crystal, space group, case, functional, hole effective mass (harmonic mean over directions) [m_0]
Al6Se5S, P3m1, under 0.5 GPa, rev-vdW-DF2, 0.403